DFT results

When a surface Al atom (bonded to 4 O; 2.4 Å below the adsorbate-free surface's top heavy atom) beside reacted TiCl4 (split into Cl3Ti (on Al and O) and Cl (on Al)) on clean amorphous Al2O3 surface (adsorption density 0.90 nm⁻²) is calculated with r2SCAN ΔSCF on r2SCAN+rVV10 geometries (remark: its lab check passed, but had no case like this; one small patch, and a learned potential made the glass; other products may be lower), the binding energy offset of the aluminum 2p3/2 photoemission peak from the substrate's own peak is 0.40 eV, the initial-state part of BE(Al 2p3/2) − BE(substrate Al 2p3/2) is 0.36 eV and the ΔBE_final(Al 2p3/2) vs. substrate peak is 0.04 eV.
When a surface Al atom (bonded to 6 Ru and 3 Al, and to Cl of the adsorbate; level with the adsorbate-free surface's top heavy atom; one of 2 alike) beside reacted GeCl4 (split into ClGe (on Ru) and 3 × Cl (on Al and Ru)) on clean RuAl(110) (adsorption density 1.00 nm⁻²) is calculated with r2SCAN ΔSCF on r2SCAN+rVV10 geometries (remark: its lab check passed, but had no case like this; other products may be lower), the binding energy offset of the aluminum 2p3/2 photoemission peak from the substrate's own peak is 0.71 eV, the initial-state part of BE(Al 2p3/2) − BE(substrate Al 2p3/2) is 0.82 eV and the ΔBE_final(Al 2p3/2) vs. substrate peak is -0.11 eV.
We ran PBEsol ΔSCF on r2SCAN+rVV10 geometries on an Al atom (in CH3AlCl; bonded to C and Cl, and to 2 O of the surface) of reacted AlMe2Cl (split into CH3AlCl (on O) and CH3 (on Si)) on amorphous SiO2 with 4.1 F per nm² (coverage 0.69 per nm²) (remark: not checked against measurements; one small patch, and a learned potential made the glass; the surface is metastable, as it has a lower form; other products may be lower) and found that its chemical shift of the aluminum 2p3/2 binding energy relative to aluminum bound to 2 C and Cl in vapour-phase dimethylaluminium chloride is -0.15 eV.
When a surface Al atom (bonded to 6 Ni and Al, and to 2 F of the adsorbate; 0.3 Å above the adsorbate-free surface's top heavy atom) beside reacted SF4 (split into S (on Al and Ni), 2 × F (on Al and Ni) and 2 × F (on Al)) on bare NiAl(110) (coverage 1.08 per nm²) is calculated with PBEsol ΔSCF on r2SCAN+rVV10 geometries (remark: its lab check passed, but had no case like this; other products may be lower), the binding energy offset of the aluminum 2p3/2 photoemission peak from the substrate's own peak is 0.89 eV.
When an Al atom (bonded to C and 2 Cl, and to Si of the surface) of intact adsorbed AlMeCl2 on bare Si(100), with buckled dimers (p(2×2)) (coverage 0.85 per nm²) is calculated with r2SCAN ΔSCF on r2SCAN+rVV10 geometries (remark: not checked against measurements; at best metastable, as a reacted form is lower), the core-level Al 2p3/2 binding-energy shift (relative to Al bonded to C and 2 Cl in gaseous AlMeCl2) is -2.15 eV, the initial-state part of the Al 2p3/2 shift (relative to Al bonded to C and 2 Cl in gaseous AlMeCl2) is 0.25 eV and the final-state (screening) part of the Al 2p3/2 shift (relative to Al bonded to C and 2 Cl in gaseous AlMeCl2) is -2.40 eV.
We ran HSE06 ΔSCF on r2SCAN+rVV10 geometries on a surface Al atom (bonded to 3 N, and to Cl of the adsorbate; 0.1 Å above the adsorbate-free surface's top heavy atom) beside the adsorbed product of the step MoO2Cl2 → MoO2Cl* + Cl* on bare AlN(10-10) (coverage 1.08 per nm²) (remark: its lab check passed, but had no case like this; the product may have lower forms) and found that its binding energy offset of the aluminum 2p3/2 photoemission peak from the substrate's own peak is 1.01 eV.
We ran HSE06 ΔSCF on r2SCAN+rVV10 geometries on an Al atom (bonded to 3 O) of gaseous trimethoxoaluminium (Al(OMe)3) (free molecule) (remark: its lab check passed, but lacked some of these elements) and found that its Al 2p3/2 binding energy shift relative to Al bonded to 3 Cl in gas-phase AlCl3 is -2.37 eV.
We ran r2SCAN ΔSCF on r2SCAN+rVV10 geometries on an Al atom (bonded to 3 C, and to O of the surface) of intact adsorbed AlEt3 on O(2×2)/Ru(0001) surface with hcp-site O at 1/4 ML coverage (adsorption density 0.99 nm⁻²) (remark: not checked against measurements) and found that its core-level Al 2p3/2 binding-energy shift (relative to Al bonded to 3 C in gaseous AlEt3, after adding the adsorbate-free surface's work function) is -1.89 eV, its initial-state part of the Al 2p3/2 shift (relative to Al bonded to 3 C in gaseous AlEt3, after adding the adsorbate-free surface's work function) is 0.16 eV and its final-state (screening) part of the Al 2p3/2 shift (relative to Al bonded to 3 C in gaseous AlEt3, after adding the adsorbate-free surface's work function) is -2.05 eV.